| Crystal | Symmetry | Case | Theory | Remark | Result |
|---|---|---|---|---|---|
| Ta2TiWC2N2 | P3m1 | SL with (m, n) = (1, 1) | PET-OMat-S (machine-learned potential) | - | volume 10.9 Å³ per atom |
| NiClBr | - | 2D form, bilayer, 180° twist, Cl on top of Cl | PBE+D3(BJ) | doubtful | electron affinity 4.99 eV |